Computed values

* Ge3 Pt4 Sb1 Sr2 (space group P-4m2, No. 115): r2SCAN ΔEf -0.83 eV/atom
* C36H44 (space group P-1, No. 2): r²SCAN+rVV10 ΔEf -0.08 eV/atom
* C12H14Cl4N2Pt (space group P-1, No. 2): r²SCAN+rVV10 ΔEf -0.23 eV/atom
* yttrium iron arsenide (YFe4As12) (space group Im-3, No. 204): r2SCAN ΔEf -0.28 eV/atom